Nb₄N₃ in No. 139, vacancy-assisted Cr migration, on Nb's site, paired with a vacancy of Nb by DFT (r2SCAN) -> QTAIM charge of Cr in the ground-state configuration 1.26 e, Cr magnetic moment in the lowest-energy configuration 2.54 Bohr magnetons, relaxation volume Ω_rel of the lowest-energy state -6.5 Å3, shortest Cr-N distance in the lowest-energy state 2.09 Å
RuSi in No. 221, migration of the Cr interstitial by DFT (r2SCAN) -> Bader atomic charge of chromium in the transition-state configuration 0.03 e, transition-state chromium magnetic moment 0 Bohr magnetons, transition-state relaxation volume 22.9 Å3, shortest Cr-Si interatomic distance at the saddle point 2.06 Å, shortest Cr-Ru interatomic distance at the saddle point 2.10 Å